Compound, Case, Method, Remark, ¹¹⁵In C_Q [MHz]
am-InGaZnO4, "In atom (bonded to 6 O; 2.49 Å from the defect) at interstitial H (charge -1; as H on metal; nearest metals Ga at 1.6 Å, In at 2.5 Å, In at 2.8 Å, In at 3.1 Å and Ga at 3.2 Å)", LAK on r²SCAN geometries, "such values missed their lab check, which had only other elements; a learned potential made the glass; usually not the lowest form at this charge", -208